gas-phase ligand-exchange reaction BHBr<sub>2</sub> + SiH<sub>4</sub> → BH<sub>2</sub>Br + SiH<sub>3</sub>Br by ωB97X-D3(BJ) -> B-Br distance (reacting bond in the first reactant) 1.89 Å, B-Br Mayer bond order (reacting bond in the first reactant) 1.34, Hirshfeld charge on the B in the first reactant 0.12 e, Si-H distance (reacting bond in the second reactant) 1.48 Å, Si-H Mayer bond order (reacting bond in the second reactant) 0.96, Hirshfeld charge on the Si in the second reactant 0.29 e
gas-phase proton-transfer reaction BBr<sub>3</sub> + CH<sub>3</sub>CH(CH<sub>3</sub>)OH → BBr<sub>2</sub>OCH(CH<sub>3</sub>)<sub>2</sub> + HBr by ωB97X-D3(BJ) -> B-Br distance (reacting bond in the first reactant) 1.89 Å, B-Br Mayer bond order (reacting bond in the first reactant) 1.38, Hirshfeld charge on the B in the first reactant 0.09 e, H-O distance (reacting bond in the second reactant) 0.96 Å, H-O Mayer bond order (reacting bond in the second reactant) 0.98